Simulation summary

With r²SCAN, we obtain for a (001) slab of gadolinium scandium oxide (Pnma) (top layer 2 O, then O) an outward relaxation of surface O atoms relative to the slab center of -0.27 Å.